Calculated properties

Cd single atom + V_S(top) in free-standing 1H-TaS₂ monolayer (adsorption site on approach from below) was studied in rev-vdW-DF2, where its Cd Bader charge equals 0.29 e, its Hirshfeld magnetic moment of Cd equals 0.00 μB, its total magnetization equals 0 μB and its nearest-neighbor Cd–Ta distance equals 3.04 Å.
The reaction MoF6 → MoF4* + F* + F* (in which further bonds part too) on clean Mo(110) (surface cell area 1.12 nm²) was studied in r2SCAN+rVV10 (remark: not checked against measurements; other bonds change too), where its reaction energy before product desorption, relative to the separated reactants, with the surface annealed equals -6.08 eV.
Within r2SCAN + harmonic transition-state theory, diffusion of interstitial Cl in Ni₃Al (No. 221) (in 1 bar HCl + 1 bar H₂, dilute limit assumed, compound phases excluded) (remark: not checked against measurements; run without spin, though r2SCAN would give the crystal moments; the small cell strains the interstitial, raising its energy; the small cell strains the saddle, raising its energy) is found to have a log10 permeability in atoms/(m·s) at 100 °C of -67.5, a log10 permeability in atoms/(m·s) at 400 °C of -29.8 and a log10 permeability in atoms/(m·s) at 800 °C of -12.2.
SrPt₃Al₂ (No. 191) (single-crystalline, (101̄0) top surface, in-plane current with I ⟂ [0001], specularity parameter p = 0 at all surfaces) was studied in PBEsol + a Boltzmann size-effect model (remark: not checked against measurements; its bulk resistivity comes from a calculation that missed its lab check; the lattice has imaginary phonons at 295 K in one or more functionals), where its thin-film resistivity at 295 K and 5 nm thickness equals 43.0 μΩ·cm, its thin-film resistivity at 295 K and 10 nm thickness equals 36.3 μΩ·cm and its thin-film resistivity at 295 K and 20 nm thickness equals 32.1 μΩ·cm.